{"compound": "IrMgGd₂O₆", "space_group": "P2₁/c", "method": "HSE06 hybrid DFT", "clamped-ion dielectric permittivity ε(∞)": 4.82, "n": 2.20, "optical birefringence": 0.072, "electronic zero-frequency reflectivity R(0)": 0.140, "electronic dipole polarizability [Å³ per formula unit]": 15.6}
{"compound": "A15 W", "method": "r2SCAN meta-GGA", "average linear thermal expansion coefficient at 300 K [10⁻⁶/K]": 4.3, "average linear CTE (300–1000 K) [10⁻⁶/K]": 4.5, "direction-averaged linear thermal expansivity at 300 K from a full quasi-harmonic calculation [10⁻⁶/K]": 4.4, "mean Gruneisen coefficient γ(300 K)": 1.65, "thermal pressure slope αV·KT at 300 K [MPa/K]": 4.1, "zero-point lattice expansion ΔV/V [% of volume]": 0.16, "experimental value": "W (Im-3m): Grüneisen parameter = 1.6; W (α, Im-3m): linear thermal expansion coefficient = 4.6 10⁻⁶/K"}
{"compound": "RhInBa₃O₆", "space_group": "R3̄c", "method": "r2SCAN meta-GGA", "nearest-neighbour Rh–O distance [Å]": 2.08, "nearest-neighbour In–O distance [Å]": 2.23, "nearest-neighbour Ba–O distance [Å]": 2.67}
{"compound": "Nb₃AgO₈", "space_group": "Ibam", "method": "r²SCAN+SOC", "undoped thermopower S at 900 K with relaxation time inversely proportional to the DOS [μV K⁻¹]": -915}
{"compound": "La3YS6", "space_group": "R-3", "system": "at 600 K", "method": "r²SCAN+rVV10", "frequency ω at which the normalized cumulative κL reaches 50% [1/cm]": 36, "frequency ω at which the normalized cumulative κL reaches 90% [1/cm]": 94}
{"compound": "KBe₂BO₃F₂", "space_group": "R32", "system": "for T = 300 K", "method": "r2SCAN meta-GGA", "median group velocity vg of the heat carriers in the direction of maximum thermal conductivity [km s⁻¹]": 3.2, "median phonon lifetime (heat-carrying modes, κ_max direction) [ps]": 1.1}
{"compound": "V₂Ta₂PbO₁₁", "space_group": "R3̄m", "system": "electrons", "method": "HSE06+SOC", "thermopower S with 1e+18 carriers/cm³ at 300 K [μV K⁻¹]": -515, "thermopower S with 1e+19 carriers/cm³ at 300 K [μV K⁻¹]": -320, "thermopower S with 1e+20 carriers/cm³ at 300 K [μV K⁻¹]": -149, "thermopower S with 1e+21 carriers/cm³ at 300 K [μV K⁻¹]": -88}
{"compound": "monoclinic Cu₂GeS₃", "method": "r²SCAN+SOC", "remark": "The undoped crystal's own electrons and holes change the coefficient by 10 μV/K or more up to 10¹⁹ per cm³ at 600 K and up to 10¹⁹ at 900 K, and the second set's often at heavier doping and lower temperature too. Those values, of which some even have their sign reversed, hang on the gap, and on giving electrons and holes the same relaxation time. r2SCAN usually makes a gap too narrow. HSE06 gives these bands a gap of 1.20 eV", "undoped thermopower S at 300 K with relaxation time inversely proportional to the DOS [μV K⁻¹]": -690, "undoped thermopower S at 600 K with relaxation time inversely proportional to the DOS [μV K⁻¹]": -330, "undoped thermopower S at 900 K with relaxation time inversely proportional to the DOS [μV K⁻¹]": -218}
{"compound": "InAgTe₂", "space_group": "Pna2₁", "system": "electrons", "method": "HSE06+SOC", "(S²σ/τ)_max at T = 300 K [×10¹⁰ W/(m K² s)]": 1.1, "(S²σ/τ)_max at T = 600 K [×10¹⁰ W/(m K² s)]": 3.0, "(S²σ/τ)_max at T = 900 K [×10¹⁰ W/(m K² s)]": 5.7}
{"compound": "InZr₂C MAX phase", "method": "r2SCAN meta-GGA", "transition temperature Tc calculated with μ* set to 0.10 [K]": 0.00, "transition temperature Tc calculated with μ* set to 0.16 [K]": 0.00}
{"compound": "half-Heusler ScNiBi", "space_group": "F-43m", "method": "r2SCAN meta-GGA", "vib. free energy (50 K) [meV/atom]": 29, "vib. free energy (100 K) [meV/atom]": 26, "vib. free energy (200 K) [meV/atom]": 7, "vib. free energy (298 K) [meV/atom]": -24, "vib. free energy (600 K) [meV/atom]": -159, "vib. free energy (1000 K) [meV/atom]": -399}
{"compound": "ScBi₂YO₆", "space_group": "R3", "method": "r2SCAN meta-GGA", "remark": "signs depend on the cell's orientation", "SHG coefficient d31 [pm/V]": 7.18, "SHG coefficient d33 [pm/V]": 6.73, "SHG coefficient d22 [pm/V]": 1.75, "SHG coefficient d11 [pm/V]": 1.20}
{"compound": "SrAg2SnSe3S", "space_group": "P1", "method": "r²SCAN+rVV10 and r²SCAN", "remark": "signs depend on the cell's orientation", "piezoelectric strain coefficient d21 [pC/N]": 1.1, "piezoelectric strain coefficient d22 [pC/N]": -0.8, "piezoelectric strain coefficient d23 [pC/N]": -1.7, "piezoelectric strain coefficient d24 [pC/N]": 7.7, "piezoelectric strain coefficient d25 [pC/N]": -10.7, "piezoelectric strain coefficient d26 [pC/N]": 2.4}
{"compound": "Ba2VN3", "space_group": "Cmce", "system": "at 300 K", "method": "r2SCAN meta-GGA", "phonon thermal conductivity in the a direction inside one 100 nm grain [W/mK]": 2.6, "lattice thermal conductivity along the b axis within a single 100 nm grain [W/mK]": 1.1, "κL along c in a single 100 nm grain [W/mK]": 1.6}
{"compound": "EuB₂H₈", "space_group": "Pbcn", "method": "HSE06 hybrid DFT", "clamped-ion dielectric permittivity ε(∞)": 2.93, "n": 1.71, "optical birefringence": 0.042, "electronic zero-frequency reflectivity R(0)": 0.069, "electronic dipole polarizability [Å³ per formula unit]": 9.82}
{"compound": "La₂NHTe", "space_group": "I4̄m2", "system": "for T = 300 K", "method": "r2SCAN meta-GGA", "phononic part of the thermal conductivity [W/mK]": 5.5, "isotopically pure lattice thermal conductivity [W/mK]": 5.6, "κL at 100 nm grain size [W/mK]": 4.0, "lattice thermal diffusivity (D_lat) [mm²/s]": 3.7, "ρc_v [MJ/(m³ K)]": 1.47, "heat-capacity-weighted anharmonic linewidth (% of frequency)": 1.5}
{"compound": "AuAsO4", "space_group": "C2/c", "method": "r2SCAN meta-GGA", "rms displacement u_rms of O along [100] at T = 298 K [Å]": 0.106, "rms displacement u_rms of O along [010] at T = 298 K [Å]": 0.145, "rms thermal displacement of O atoms parallel to c at 298 K [Å]": 0.105}
{"compound": "ZnAl", "space_group": "R-3m", "method": "r2SCAN meta-GGA", "ωp (E ∥ a) [eV]": 10, "c-axis plasma frequency [eV]": 11}
{"compound": "VZrO₄", "space_group": "I4₁/a", "method": "r²SCAN+U and HSE06", "clamped-ion dielectric permittivity ε(∞)": 5.40, "phonon contribution to the static permittivity": 28.2, "n": 2.32, "optical birefringence": 0.119, "electronic zero-frequency reflectivity R(0)": 0.159, "electronic dipole polarizability [Å³ per formula unit]": 9.09}
{"compound": "ZnSr₂As₂", "space_group": "Cmc2₁", "method": "r²SCAN+rVV10", "computed electronic band gap Eg in the nonpolar reference state [eV]": 0.59}
{"compound": "NbRbO₃", "space_group": "P4mm", "method": "r2SCAN meta-GGA", "rubidium phonon band centre [1/cm]": 98, "niobium phonon band centre [1/cm]": 261, "oxygen phonon band centre [1/cm]": 406}
{"compound": "pyrite-type ZnSe₂", "system": "for T = 300 K", "method": "r2SCAN meta-GGA", "third-order force as a percentage of the second-order force for classical thermal displacements": 19, "four-phonon share of heat-carrying phonon scattering in per cent": 12, "Wigner coherence term as a percentage of total κL": 21}
{"compound": "Ti₂NiO₅", "space_group": "Cmcm", "method": "r²SCAN+U and HSE06", "max. polar LO freq. [1/cm]": 889}
{"compound": "HgMg₂S₃", "space_group": "Fdd2", "method": "r2SCAN meta-GGA", "highest linear electro-optical (Pockels) coefficient [pm/V]": 5.50, "maximum electro-optic figure of merit n³r [pm/V]": 59.5, "largest n³r divided by the dielectric constant along the field [pm/V]": 6.12}
{"compound": "Ni₂MnMg₃", "space_group": "Fd3̄m", "method": "r2SCAN meta-GGA", "highest lattice vibrational frequency [1/cm]": 311, "first moment of the normalized phonon density of states [1/cm]": 203, "Debye temperature from the mean phonon frequency [K]": 389, "width of the largest phonon bandgap [1/cm]": 0, "zero-point energy (ZPE) [meV/atom]": 37.7, "specific heat cv at 298 K [J/g·K]": 0.561}
{"compound": "ordered Mg₀.₂₅Zn₀.₇₅S", "space_group": "I4̄2m", "method": "r2SCAN meta-GGA", "temperature derivative of the valence band maximum energy at 300 K without thermal expansion [meV/K]": 0.22, "ZPR_v at fixed lattice constants [meV]": 69, "phonon-induced shift of the valence band top at T = 300 K in a fixed cell [meV]": 111}
{"compound": "alpha-CuNaPO₄", "method": "r²SCAN and HSE06", "maximum longitudinal piezoelectric stress coefficient [C/m²]": 0.06, "maximum longitudinal piezoelectric coefficient d33* [pC/N]": 0.9, "max. shear d coefficient [pC/N]": 3.8, "magnitude of dh [pC/N]": 0.0, "maximum longitudinal piezoelectric voltage coefficient g33* [mV m/N]": 14.6, "max. thickness-mode k² [%]": 0.0}
{"compound": "Sn₂ZnCdAs₄", "space_group": "I4̄", "system": "for T = 600 K", "method": "r²SCAN+rVV10", "frequency ω at which the normalized cumulative κL reaches 50% [1/cm]": 32, "frequency ω at which the normalized cumulative κL reaches 90% [1/cm]": 83}
{"compound": "CoMn2O6", "space_group": "C2/m", "method": "r²SCAN+U+rVV10", "rms displacement u_rms of O along [100] at T = 298 K [Å]": 0.083, "rms displacement u_rms of O along [010] at T = 298 K [Å]": 0.068, "rms thermal displacement of O atoms parallel to c at 298 K [Å]": 0.085}
{"compound": "triclinic V₂CoO₆", "method": "r²SCAN+U", "E_hull [meV/atom]": 0.0, "density [g/cm^3]": 4.28}
{"compound": "Ti₂In₂O₇", "space_group": "C2/m", "method": "HSE06 hybrid DFT", "clamped-ion dielectric permittivity ε(∞)": 3.91, "n": 1.98, "optical birefringence": 0.084, "electronic zero-frequency reflectivity R(0)": 0.108, "electronic dipole polarizability [Å³ per formula unit]": 17.7}
{"compound": "Ba2CaAl2As4", "space_group": "C2/m", "method": "HSE06 hybrid DFT", "clamped-ion dielectric permittivity ε(∞)": 8.69, "n": 2.95, "optical birefringence": 0.158, "electronic zero-frequency reflectivity R(0)": 0.243, "electronic dipole polarizability [Å³ per formula unit]": 41.3}